Crystal; Space group; System; Functional; Remark; Substitution energy E_sub [eV]
C15 NbCo2; Fd-3m; Ti substituting for Co, 1 in 16; DFT (LDA); -; -0.25
LaScIn intermetallic; No. 129; In-site Cd, 1 out of 8; PET-OMat-S (machine-learned potential); -; 0.66
cubic Y₂O₃; -; Y-site Nb (site 1 of 2), 1 out of 16; r²SCAN+D3(BJ); -; 4.76
scandium vanadium oxide ScVO₄; No. 63; vanadium-site Nb, 1 out of 6; hybrid DFT (HSE06); doubtful; -0.45
V2Ru3Fe3; R3m; Ti substituting for V (14-fold site), 1 in 8; DFT (r2SCAN); doubtful: it includes the strain energy of another functional's geometry; -0.52
ScHfZr6; Amm2; V substituting for Hf, 1 in 4; DFT (r2SCAN); -; 1.12
stannite-type Cu₂HgSnSe₄; -; Sn-site Re, 1 out of 4; hybrid DFT (HSE06); -; 2.38
LaNi₂Ag₃ intermetallic; No. 191; Ni-site Mn, 1 out of 12; vdW-DF2; doubtful: it includes the strain energy of another functional's geometry; 0.49
zirconium sulfide ZrS₃; No. 11; Zr-site Co, 1 out of 8; r²SCAN+rVV10; -; 6.25
MgC2; P42/mnm; Ta substituting for Mg, 1 in 16; MACE-MPA-0 (machine-learned potential); -; 0.83
barium scandium copper selenide BaScCuSe₃; No. 63; Se-site Br (4-fold site), 1 out of 18; DFT (PBEsol); -; 0.58
indium telluride InTe; No. 225; In-site Ru, 1 out of 16; r²SCAN+SOC; -; 0.87
cesium sodium tungsten fluoride Cs₂NaWF₆; No. 225; Cs-site Ba, 1 out of 6; SOGGA; doubtful: it includes the strain energy of another functional's geometry; -0.39
barium lanthanum selenide BaLa₂Se₃; No. 164; Se-site Te (next to 3 Ba and 3 La), 1 out of 12; DFT (PBEsol); -; 0.87
Mg₃ZrCu₄ intermetallic; No. 166; Zr-site Sc, 1 out of 4; DFT (r2SCAN); -; -0.25
Ni2In3; P-3m1; Cu substituting for In (11-fold site), 1 in 18; hybrid DFT (HSE06); doubtful; 0.74